First-principles data

Task: estimate the PBEsol result for the vanadium nickel gallium carbide V<sub>4</sub>NiGaC<sub>2</sub> [P-6m2].
Answer: volume 11.1 Å3/atom